First-principles data

TiV2Ge2 (P4/mbm)
functional: AM05
remark: doubtful: it includes the strain energy of another functional's geometry
formation energy from the elements: -0.43 eV per atom

NiV2F12 (P-1)
functional: HISS
magnetic moment: 0.13 μB/atom